According to r²SCAN, Sr<sub>2</sub>Lu<sub>2</sub>Cu<sub>2</sub>Se<sub>3</sub>S<sub>3</sub> (Cm) ([010] axis strained uniaxially by -1.5%) has a longest Lu bond length in the first coordination shell of 3.322 Å and an average transverse strain of 0.358 %. According to HSE06, ordered In<sub>0.5</sub>Ga<sub>0.5</sub>Se (Pmn2<sub>1</sub>) has a computed bandgap energy of 1.32 eV. At the PET-OMat-S (machine-learned potential) level, Ga2AlPSb2 (I-4m2) shows an arithmetic mean of the Voigt and Reuss shear moduli of 14.92 GPa, a Young's modulus (Voigt–Reuss–Hill average) of 41.53 GPa, a C11 of 83.28 GPa, a C12 of 58.20 GPa, a C13 of 45.10 GPa and a C33 of 111.3 GPa. At the r²SCAN level, Sr<sub>2</sub>SeH<sub>2</sub> (I4/mmm) (+6.75% [110]/[001] shear strain) shows a strain energy E<sub>s</sub> of 5.229 meV per atom and a shearing stress of 1.274 GPa. At the PBEsol+DMFT level, HfZrVN<sub>3</sub> (P3m1) (keeping the HfZrTiN<sub>3</sub> lattice) shows a largest screened d-shell local moment in the paramagnetic phase of 1.985 μB and a largest instantaneous d-electron local moment of 2.448 μB. According to OFR2, Hf<sub>4</sub>AgGaN<sub>2</sub> (P-6m2) (remark: doubtful: it includes the strain energy of another functional's geometry) has a formation energy from the elements of -1.13 eV atom⁻¹. At the HSE06 level, Ba<sub>2</sub>TeI<sub>2</sub> (R-3m) shows a computed direct band gap of 3.736 eV. According to PBEsol+D3, Ba<sub>3</sub>GeS<sub>3</sub>O<sub>2</sub> (Cmm2) (remark: doubtful) has a harmonic mean of the directional hole effective masses of 0.564 mₑ.